Calculated properties

At the DFT (PBEsol) level, Ba2 O9 Pb1 Ti3 (space group No. 35) shows a hole mass (harmonic mean over directions) of 0.818 m_e. According to DFT (PBE), Mn3S2Se (space group I-4m2) (spins alternating (100) planes) has a volume of 21.7 Å³/atom. At the DFT (PBE) level, Nb1 P2 Ta1 (space group No. 5) (ε_biax = -1% in the (010) plane) shows a volume of 15.8 Å³/atom. When CoSe2 (Pa-3) is measured, the formation enthalpy is -0.32 eV/atom (298.15 K, from cell measurements at 343 to 431 K, electrochemical cell). At the DFT (PBE) level, cubic cobalt diselenide (remark: doubtful: it includes the strain energy of another functional's geometry) shows a formation energy of -0.26 eV/atom.